compound  space group  functional  band gap energy Eg at room temperature (phonons calculated with r2SCAN) [eV]
LaNa3O3  Pm-3m  HSE06's gap, shifted by Allen-Heine-Cardona theory (r2SCAN) and a learned potential's expansion (of a structure that only it relaxed)  1.93